Computed values

O vacancy in an Mo(110)/amorphous SiO₂/Mo(110) stack with 1.8 more O per nm², in amorphous SiO₂, 9.2 Å from the outermost electrode layer at interface 1, site with 2 Si nearest neighbours, areal density 8.9×10¹³ cm⁻²
functional: LAK
remark: one site in one model
equilibrium defect charge state at the electrode's Fermi level: 0.00 e
Bader charge transfer from defect to electrode, in electrons gained by the electrode: -0.01

an O vacancy in a stack of monoclinic HfO2(010) between Pt(111) electrodes, 9.7 Å from the electrode's outer plane at interface 2, in the monoclinic HfO2, at a site bonded to 3 Hf, 9.4×10¹³ per cm²
functional: LAK
remark: one site in one model; includes a false magnetism of the electrode
equilibrium defect charge state at the electrode's Fermi level: 2 e
Bader charge transfer from defect to electrode, in electrons gained by the electrode: 0.85

interstitial hydrogen in an a-HfO₂ stack contacted on both sides by TiN(001) electrodes, with an O excess of 5.2 nm⁻², 9.9 Å from the electrode surface plane at interface 1, inside amorphous HfO₂, 8.6×10¹³ cm⁻²
functional: LAK
remark: one site in one model
equilibrium defect charge state at the electrode's Fermi level: 1 e
Bader charge transfer from defect to electrode, in electrons gained by the electrode: 0.36
Bader charge of the H atom: 0.63 e

an O vacancy in a stack of monoclinic HfO2(001) between Ti3AlC(001) electrodes, 6.9 Å from the electrode's outer plane at interface 1, in the monoclinic HfO2, at a site bonded to 4 Hf, 7.5×10¹³ per cm²
functional: LAK
remark: one site in one model
equilibrium defect charge state at the electrode's Fermi level: 0.00 e
Bader charge transfer from defect to electrode, in electrons gained by the electrode: 0.00

O vacancy in an Mo(110)/amorphous Al₂O₃/Mo(110) stack with 6.2 more O per nm², in amorphous Al₂O₃, 9.6 Å from the outermost electrode layer at interface 2, site with 3 Al nearest neighbours, areal density 8.9×10¹³ cm⁻²
functional: r2SCAN
remark: one site in one model
equilibrium defect charge state at the electrode's Fermi level: 0.00 e
nearest Al-Al distance spanning the vacancy: 2.48 Å

interstitial H in a stack of amorphous SiO2 between TiN(001) electrodes with 1.7 more O per nm², 8.0 Å from the electrode's outer plane at interface 1, in the amorphous SiO2, 8.6×10¹³ per cm²
functional: HSE06
remark: one site in one model
equilibrium defect charge state at the electrode's Fermi level: -1 e
Bader charge transfer from defect to electrode, in electrons gained by the electrode: -0.50
d_min of the H atom (bond to Si): 1.47 Å
Bader charge of the H atom: -0.69 e

interstitial H in a stack of monoclinic HfO2(010) between Mo(110) electrodes with 5.6 more O per nm², in m-HfO₂, 7.8 Å from the electrode surface plane at interface 1, areal density 9.4×10¹³ cm⁻²
functional: r2SCAN
remark: one site in one model; another charge is nearly as low
equilibrium defect charge state at the electrode's Fermi level: -1 e
Bader charge transfer from defect to electrode, in electrons gained by the electrode: -0.36
Bader charge of the H atom: -0.53 e
d_min of the H atom (bond to Hf): 1.97 Å

O vacancy in a stack of amorphous HfO2 and amorphous SiO2 between TiN(001) electrodes with 1.7 more O per nm², 11.4 Å from the electrode's outer plane at interface 1 (with the amorphous HfO2) and 0.8 Å from the boundary between the oxides, in the amorphous HfO2, at a site bonded to 2 Hf + 1 Si, 8.6×10¹³ per cm²
functional: HSE06
remark: one site in one model
equilibrium defect charge state at the electrode's Fermi level: 0.00 e
Bader charge transfer from defect to electrode, in electrons gained by the electrode: 0.00
minimum distance across the vacancy between its Si and Hf neighbors: 2.96 Å

oxygen vacancy in a stack of (010)-oriented monoclinic ZrO₂ between two TiN(001) electrodes, 3-fold Zr-coordinated site in m-ZrO₂, 9.9 Å from the electrode's outermost plane at interface 2, 9.2×10¹³ cm⁻²
functional: LAK
remark: one site in one model
equilibrium defect charge state at the electrode's Fermi level: 0.00 e
Bader charge transfer from defect to electrode, in electrons gained by the electrode: 0.00

O vacancy in amorphous SiO₂ stack with TaN(001) electrodes and 4.0 extra O per nm², in amorphous SiO₂, 5.9 Å from the outermost electrode layer at interface 1, site with 2 Si nearest neighbours, areal density 8.0×10¹³ cm⁻²
functional: LAK
remark: one site in one model
equilibrium defect charge state at the electrode's Fermi level: 0.00 e
Bader charge transfer from defect to electrode, in electrons gained by the electrode: 0.00

O-vacancy defect in a sandwich of Ru(0001), amorphous HfO₂ and Ru(0001), in amorphous HfO₂, 9.3 Å from the outermost electrode layer at interface 1, site with 3 Hf nearest neighbours, areal density 10.5×10¹³ cm⁻²
functional: r2SCAN
remark: one site in one model
equilibrium defect charge state at the electrode's Fermi level: 2 e
Bader charge transfer from defect to electrode, in electrons gained by the electrode: 0.75
nearest Hf-Hf distance spanning the vacancy: 3.32 Å

interstitial O in a stack of amorphous SiO₂ sandwiched between Ru(0001) electrodes, with an excess of 1.1 O per nm², 5.8 Å from the electrode surface plane at interface 1, inside amorphous SiO₂, 10.5×10¹³ cm⁻²
functional: LAK
remark: one site in one model
equilibrium defect charge state at the electrode's Fermi level: -1 e
Bader charge transfer from defect to electrode, in electrons gained by the electrode: -0.54
Bader charge of the O atom: -0.90 e